Simulation summary

formula  space group  case  method  result
Mn$_{2}$IrCo$_{2}$PdGa$_{2}$  P$\bar{4}$m2  +2.4% (001) biaxial strain, out-of-plane dimension fixed  PET-OMat-S (machine-learned potential)  strain-induced change in total energy 15.63 meV atom⁻¹; direction-averaged in-plane stress σ$_{ip}$ (positive for tension) 7.464 GPa
InAl3SbAs3  P3m1  +2% biaxial strain in the (0001) plane  PET-MAD-S 1.6 (machine-learned potential)  strain-induced change in total energy 8.369 meV atom⁻¹; direction-averaged in-plane stress σ$_{ip}$ (positive for tension) 2.528 GPa
MgZn4Se4Te  Imm2  -3.6% biaxial strain in the (001) plane, other dimensions held  r2SCAN meta-GGA  strain-induced change in total energy 28.23 meV atom⁻¹; direction-averaged in-plane stress σ$_{ip}$ (positive for tension) -5.470 GPa
TlSe-type In$_{0.5}$Ga$_{0.5}$Se  -  +2.4% [110] uniaxial strain  DFT (PBEsol)  strain-induced change in total energy 1.592 meV atom⁻¹; σ$_{uniaxial}$ (tensile > 0) 0.856 GPa